Calculated properties

InGa<sub>2</sub>AlO<sub>6</sub> (#146), germanium on the aluminum site, 1 of 4 replaced
functional: PBEsol+D3(BJ)
remark: doubtful: it includes the strain energy of another functional's geometry
energy of substitution: 4.59 eV

Si3Ge5 (P-43m)
functional: DFT-r2SCAN
average volume per atom: 21.7 Å^3/atom

wurtzite AlP(11-20) slab (#186), 7.7 Å thin film
functional: DFT-PBEsol
CBM depth below vacuum: 4.08 eV

rutile SnO<sub>2</sub>(110) slab (#136), 13.5 Å thin film
functional: DFT-PBEsol
IP: 7.56 eV
experiment: SnO2 (P42/mnm): ionisation energy 7.9 eV

TaNbSSe<sub>3</sub> (#156), chlorine on the selenium site (site 2 of 6), 1 of 18 replaced
functional: PBE+D3(BJ)
remark: doubtful
average DOS within approximately ±0.4 eV of the Fermi level: 0.651 states/eV per atom

SiSe<sub>2</sub> (#15), iron on the silicon site, 1 of 12 replaced
functional: r2SCAN+rVV10
calculated energy gap between occupied and unoccupied states: 0.345 eV

CsCl-type LiAg (Pm-3m), (110) surface, 6.7 Å film
functional: PET-MAD-S 1.6 (machine-learned potential)
specific surface energy: 0.66 J m⁻²

Sc<sub>5</sub>AlN<sub>6</sub> (#12), hafnium on the scandium site (site 1 of 3), 1 of 10 replaced
functional: PET-MAD-S 1.6 (machine-learned potential)
energy of substitution: -0.07 eV